Within hybrid DFT (HSE06), Gd on Ge's site in zinc-blende GeSi [F-43m] (remark: not converged with the cell's size; a charge may not be stable; not checked against measurements) is found to have an emission width at 300 K (electron capture at charge 0) of 0.28 eV.
Brittle cleavage along a (111) sheet of Pt solutes occupying Cu lattice sites in Cu [Fm-3m, No. 225] (Pt coverage 4.52 atoms nm⁻² or 1 per 4 primitive 1×1 cells, no net cell charge, cleavage through a 2.06 Å interlayer gap) was studied in RPBE on rescaled r²SCAN geometries (remark: the same calculation in r2SCAN missed its lab check), where its change in the relaxed work of separation per Pt atom (its segregation energy from the crystal to the new surface, negative if it embrittles) equals -0.04 eV and its relative change in the relaxed work of separation (from the pure crystal's) equals -1.2 %.
P on O's site in alpha-quartz SiO2 [P3221] (net spin 2 μB at charge +1 and 1 μB at charge 0) was studied in DFT (r2SCAN) (remark: the spin is unsure; such barriers missed their lab check, and real ones can be far lower), where its classical capture barrier from the configuration-coordinate curves (hole capture at charge 0) equals 0.03 eV and its Marcus capture barrier (hole capture at charge 0) equals 0.02 eV.
The reaction Si-O + H2 → Si-H + H-O of one molecule with one Si-O bond in porous organosilicate glass (SiCOH) with a CH3:Si ratio of 2:3 (Si$_{27}$C$_{18}$O$_{45}$H$_{54}$ model) (scission of a representative 1.63 Å bond, with 3 O and 1 C around the attacked silicon and 2 Si subtending 133° at the leaving oxygen) was studied in rev-vdW-DF2 on r²SCAN+rVV10 geometries (remark: the same calculation in r2SCAN+rVV10 missed its lab check on reaction energies; the glass is a bond-switching model), where its reaction energy (from the free gas and the empty glass, negative if favourable) equals 1.23 eV.